Computed values

amorphous Si83Li17 oxide was studied in r2SCAN+rVV10 (remark: a learned potential made the glass), where its harmonic heat capacity (500 K) equals 1.03 J/(g K) and its harmonic heat capacity (600 K) equals 1.10 J/(g K).